Calculated properties

crystal & symmetry & functional & result \\
\hline
Sr2CuPtO6 & I4/m & r2SCAN+U & minimum Cu–O interatomic distance 1.95 angstrom; minimum Pt–O interatomic distance 1.95 angstrom; minimum Sr–O interatomic distance 2.58 angstrom \\
NiLaBaO$_4$ & I4mm & r2SCAN+U & minimum Ni–O interatomic distance 1.96 angstrom; minimum La–O interatomic distance 2.44 angstrom; minimum Ba–O interatomic distance 2.56 angstrom \\
C$_{14}$H$_{10}$Cu$_2$N$_6$O & Pc & r2SCAN+rVV10 & minimum Cu–N interatomic distance 1.87 angstrom \\
Tl$_5$Sb$_2$Br$_{12}$ & C2/m & r2SCAN+rVV10 & minimum Sb–Br interatomic distance 2.77 angstrom; minimum Tl–Br interatomic distance 2.92 angstrom \\
SrCoIn6 & P4/mmm & r2SCAN & minimum Co–In interatomic distance 2.73 angstrom; first-neighbor distance r(In–In) 2.79 angstrom; minimum Sr–In interatomic distance 3.52 angstrom \\
Cd$_2$BaS$_3$ & Cmc2$_1$ & r2SCAN+rVV10 & minimum Cd–S interatomic distance 2.52 angstrom; minimum Ba–S interatomic distance 3.04 angstrom \\
MgPtGa2 & Cmcm & r2SCAN & minimum Pt–Ga interatomic distance 2.59 angstrom; minimum Mg–Pt interatomic distance 2.65 angstrom \\
Ce (cerium) & Cmcm & r2SCAN & first-neighbor distance r(Ce–Ce) 2.86 angstrom \\
LiBi3O4Cl2 & Amm2 & r2SCAN & minimum Li–O interatomic distance 2.05 angstrom; minimum Bi–O interatomic distance 2.23 angstrom; minimum Bi–Cl interatomic distance 3.23 angstrom \\
(NH$_4$)$_2$SnCl$_6$ (ammonium hexachlorostannate) & Fm$\bar{3}$m & r2SCAN+rVV10 & minimum N–H interatomic distance 1.02 angstrom; minimum Sn–Cl interatomic distance 2.44 angstrom \\
Nb$_5$Ti$_5$P$_6$ & Amm2 & r2SCAN & minimum Ti–P interatomic distance 2.49 angstrom; minimum Nb–P interatomic distance 2.51 angstrom; first-neighbor distance r(Ti–Ti) 2.54 angstrom \\
Mn$_4$VTa$_5$ & P4/mmm & r2SCAN & minimum Ta–Mn interatomic distance 2.64 angstrom; minimum Ta–V interatomic distance 2.72 angstrom \\
Zn$_4$Pt$_5$Nb & P4/mmm & r2SCAN & minimum Pt–Zn interatomic distance 2.65 angstrom; minimum Nb–Pt interatomic distance 2.81 angstrom \\
UCdCsBr$_6$ & P312 & r2SCAN+U & minimum Cd–Br interatomic distance 2.80 angstrom; minimum U–Br interatomic distance 2.93 angstrom; minimum Cs–Br interatomic distance 3.65 angstrom \\
Rh4PdGa3 & P4/mmm & r2SCAN & minimum Rh–Ga interatomic distance 2.57 angstrom; minimum Rh–Pd interatomic distance 2.67 angstrom \\
InCo$_5$Y$_5$ & Cmcm & r2SCAN & first-neighbor distance r(Co–Co) 2.21 angstrom; minimum Co–In interatomic distance 2.72 angstrom; minimum Y–Co interatomic distance 2.90 angstrom \\
AuCs$_2$IF$_8$ & Immm & r2SCAN & minimum Au–F interatomic distance 1.94 angstrom; minimum I–F interatomic distance 2.03 angstrom; minimum Cs–F interatomic distance 3.03 angstrom \\
ScPaGeO6 & P-31c & r2SCAN & minimum Ge–O interatomic distance 1.90 angstrom; minimum Sc–O interatomic distance 2.09 angstrom; minimum Pa–O interatomic distance 2.20 angstrom \\
Zn$_2$HfGe$_2$ & Cmcm & r2SCAN & minimum Zn–Ge interatomic distance 2.63 angstrom; first-neighbor distance r(Ge–Ge) 2.68 angstrom; minimum Hf–Ge interatomic distance 2.78 angstrom \\
PdCu5Au4 & P4/mmm & r2SCAN & minimum Pd–Cu interatomic distance 2.59 angstrom; minimum Cu–Au interatomic distance 2.67 angstrom \\
Y2Rh & C2/m & r2SCAN & minimum Y–Rh interatomic distance 2.78 angstrom \\
Sn$_3$AgTl$_4$Br$_{12}$ & Im$\bar{3}$m & r2SCAN+rVV10 & minimum Ag–Br interatomic distance 2.76 angstrom; minimum Sn–Br interatomic distance 2.79 angstrom; minimum Tl–Br interatomic distance 3.94 angstrom \\
ULa$_2$Rb$_3$Te$_6$ & C2/m & r2SCAN+rVV10 & minimum U–Te interatomic distance 3.20 angstrom; minimum La–Te interatomic distance 3.24 angstrom; minimum Rb–Te interatomic distance 3.64 angstrom \\
NiMn$_2$Zr$_3$ & P4/mmm & r2SCAN & minimum Zr–Ni interatomic distance 2.77 angstrom; minimum Zr–Mn interatomic distance 2.93 angstrom \\
AlZnCu$_6$Sr$_2$ & C2/m & r2SCAN & first-neighbor distance r(Cu–Cu) 2.43 angstrom; minimum Cu–Al interatomic distance 2.44 angstrom; minimum Cu–Zn interatomic distance 2.46 angstrom; minimum Sr–Cu interatomic distance 3.14 angstrom \\
Ni$_9$V$_2$Ge & P4/mmm & r2SCAN & minimum V–Ni interatomic distance 2.46 angstrom; first-neighbor distance r(Ni–Ni) 2.48 angstrom; minimum Ni–Ge interatomic distance 2.49 angstrom \\
CrCuFrTe$_3$ & P2$_1$/m & r2SCAN+rVV10 & minimum Cu–Te interatomic distance 2.59 angstrom; minimum Cr–Te interatomic distance 2.73 angstrom; minimum Fr–Te interatomic distance 3.83 angstrom \\
TiMnKCl$_6$ & C2/c & r2SCAN+U+rVV10 & minimum Ti–Cl interatomic distance 2.43 angstrom; minimum Mn–Cl interatomic distance 2.51 angstrom; minimum K–Cl interatomic distance 3.07 angstrom \\
InY$_3$S & Pnma & r2SCAN+rVV10 & minimum Y–S interatomic distance 2.67 angstrom; minimum Y–In interatomic distance 3.21 angstrom \\
Ba6Zn2In & Immm & r2SCAN & first-neighbor distance r(Zn–Zn) 2.51 angstrom; minimum Ba–Zn interatomic distance 3.48 angstrom; minimum Ba–In interatomic distance 3.69 angstrom \\
Mn2HfTaO8 & Cmmm & r2SCAN+U & minimum Mn–O interatomic distance 1.94 angstrom; minimum Ta–O interatomic distance 1.97 angstrom; minimum Hf–O interatomic distance 2.06 angstrom \\
Pd$_9$Zr$_2$Hf & P4/mmm & r2SCAN & minimum Hf–Pd interatomic distance 2.81 angstrom; first-neighbor distance r(Pd–Pd) 2.81 angstrom; minimum Zr–Pd interatomic distance 2.82 angstrom \\